Calculated properties

Formula & Case & Method & Remark & Result \\
\hline
clean Mo(110) surface & reaction MoO2Cl2 → MoO2Cl* + Cl* at a full inhibitor layer of benzaldehyde (bound by benzaldehyde → C7H5O* + ½ H2; 2.0 per nm²), 1.54 nm² cell & rev-vdW-DF2//r²SCAN+rVV10 & not checked against measurements; the inhibitors move aside, over an unknown barrier & energy of the adsorbed products relative to the separated reactants -1.24 eV \\
model SiOCH: methylated a-SiO₂, 2.8 Si-CH₃ nm⁻², 1.4 OH nm⁻² & reaction O-H* + SiMe2(nOct)(NMe2) → O-SiMe2(nOct)* + HNMe2 (SiMe2(nOct)(NMe2) = (dimethylamino)dimethyl(octyl)silane), 2.90 nm² cell & HSE06-D3(BJ)//r²SCAN+rVV10 & not checked against measurements; one patch of a glass that a learned potential made; the slab may have a lower form & energy of the adsorbed products relative to the separated reactants -1.72 eV; ΔE, separated reactants → separated products -1.32 eV; energy of desorption of the volatile product 0.40 eV \\